## CdSSeZn in P3m1, (0001) plane strained biaxially by -2.25%
Stillinger-Weber (force field) results
E$_{strain}$: 10.10 meV atom⁻¹
mean in-plane normal stress in the tension-positive convention: -3.091 GPa

## Ag in Fm$\bar{3}$m
PBEsol results
DOS near E$_{F}$ (about ±0.2 eV): 0.263 states/eV per atom
Fermi-surface average of v$_{F}$: 14.18 10⁵ m/s
G$_{VRH}$: 34.86 GPa
aggregate Young's modulus Y (VRH): 95.30 GPa
elastic constant C$_{11}$: 144.1 GPa
elastic constant C$_{12}$: 107.1 GPa
observed: shear modulus 30 GPa (bulk), Young's modulus 82.7 GPa (isotropic), C11 124 GPa (single crystal, 300 K), C12 93 GPa (cubic, single crystal, 298 K, adiabatic)